amorphous Ga-Zn oxide (Ga:Zn = 2:1), Zn atom (bonded to 4 O; 2.50 Å from the defect) at interstitial H (charge -1; as a hydroxyl; nearest metals Ga at 2.5 Å, Zn at 2.5 Å, Zn at 2.5 Å, Ga at 3.0 Å and Ga at 3.0 Å) | LAK on r²SCAN geometries (remark: such values missed their lab check; a learned potential made the glass; metals trap two of the electrons; includes a lasting rearrangement of the glass) | quadrupole coupling C_Q of ⁶⁷Zn: -21.6 MHz
RhSi (Pnma), migration of the Fe interstitial, short axis b, intermediate axis a, long axis c | r²SCAN | Bader charge of Fe (at the transition state): 0.27 e | magnetic moment of Fe (at the transition state): 2.67 μB | relaxation volume (at the transition state): 15.6 Å³ | shortest Fe-Si distance (at the transition state): 2.24 Å | shortest Fe-Rh distance (at the transition state): 2.40 Å
amorphous In-Ga-Zn-O (In:Ga:Zn = 5:1:6), O atom (bonded to 2 In and 2 Zn at 1.98 to 2.33 Å), quenched structure 5, no defects | r²SCAN with semicore states (remark: such values missed their lab check; a learned potential made the glass) | quadrupole coupling C_Q of ¹⁷O: 1.74 MHz
amorphous indium scandium oxide (In:Sc = 5:1 in atomic ratio) with interstitial hydrogen, charge +1, hydroxyl O bonded to In at 2.17 and 2.25 Å and Sc at 2.39 Å, next O at 2.14 Å from H | r²SCAN (remark: a learned potential made the glass; this method's wavenumbers just missed their lab check) | harmonic O-H stretch wavenumber: 3540 cm-1 | O-H bond length: 0.977 Å | Bader charge of H: 0.60 e
clean Ni(111) single-crystal surface, ordered monolayer of the phosphonic acid C10H6F17O3P (R-PO(OH)2 → RPO3H* + ½ H2, R = 1H,1H,2H,2H-perfluorodecyl), areal density 2.75 nm⁻², 1-molecule supercell | optB88-vdW on rev-vdW-DF2 geometries (remark: not checked against measurements) | reaction energy per molecule (from the uncoated surface and the gas, negative if favourable): -2.35 eV
aqueous [RuO2(C6H6O7)(H2O)], trigonal bipyramidal, triplet, ligand bound by 1 alcohol O and 1 carboxyl O, protonated at carboxyl O ×2; ligand, in any protonation state: citrate | B3LYP-D4/C-PCM with 12 explicit outer waters | mean bond length from Ru to the ligand's alcohol O: 1.883 Å | mean bond length from Ru to the ligand's carboxyl O: 2.018 Å | mean bond length from Ru to oxo: 1.709 Å | mean bond length from Ru to water: 2.052 Å | number of hydrogen bonds donated to the outer waters: 4 | number of hydrogen bonds accepted from the outer waters: 6
CoSi2 (Fm-3m), solute Be atoms, rich limits from the elemental reference phases or the onset of spontaneous vacancy formation, neglecting secondary compound phases | optB86b-vdW on r²SCAN geometries (remark: the same calculation in r2SCAN missed its lab check; this route is in doubt) | equilibrium activation energy of diffusion by Si vacancies, from its most stable site (Co-rich): 2.99 eV | equilibrium activation energy of diffusion by Si vacancies, from its most stable site (Si-rich): 4.53 eV
O_i in a-InGaZnO4 (quench rate 270 K/ps), site hosting a peroxo group at defect charge 0, one O having Zn neighbors at 1.94 and 1.98 Å, its partner Zn at 1.93 Å and In at 2.15 Å | r²SCAN (remark: a learned potential made the glass; not checked against measurements, and a related check on crystals missed; one site in one model; includes a lasting rearrangement of the glass) | transition level above valence band (0/-2): 0.49 eV
the product complex of the gas-phase abstraction RuH2(PF3)4 + NH2 → RuH(PF3)4 + NH3, doublet | r²SCAN-D4//ωB97X-D3(BJ) (remark: not checked against measurements) | enthalpy at 298 K relative to the separated reactants: -142.7 kJ/mol
adsorbate-free MgO(100), one impact of a neutral 25 eV Ar atom, incident along the normal, on a line that passes 0.62 Å from O at the top and 1.48 Å from Mg at the top, slab at 0 K, at the moment of the greatest force on the projectile | r²SCAN molecular dynamics (remark: one trajectory, not a mean) | force on the projectile: 22.0 eV/Å | distance from the projectile to the nearest O atom: 1.69 Å | depth of the projectile (below the host's highest atom, negative above it): -1.19 Å
Si-H bond of Si(SiH3)2(OH)-H, a model cluster for silicon, oxidized by aqueous H2O2 in the presence of HF, 3 more explicit waters, c(etchant) = 1 mol/L, etchant preassembled, oxidation in multiple steps | ωB97M-V/C-PCM//B3LYP-D4 (remark: this method missed its lab check) | Gibbs energy barrier at 25 °C (largest rise from the reactants or any minimum reached first): 121.1 kJ/mol | log10 of the Eyring rate per bond in s⁻¹ (25 °C, 1 mol/L of preassociated etchant): -8.4
gas-phase ligand-exchange reaction BHBr2 + SiH4 → BH2Br + SiH3Br | transition-state theory with Eckart tunneling on r²SCAN-D4//ωB97X-D3(BJ) (remark: not checked against measurements) | log10 of the rate constant in cm³ molecule⁻¹ s⁻¹ (100 °C, high-pressure limit): -22.8 | log10 of the rate constant in cm³ molecule⁻¹ s⁻¹ (200 °C, high-pressure limit): -20.7 | log10 of the rate constant in cm³ molecule⁻¹ s⁻¹ (300 °C, high-pressure limit): -19.4 | log10 of the rate constant in cm³ molecule⁻¹ s⁻¹ (400 °C, high-pressure limit): -18.4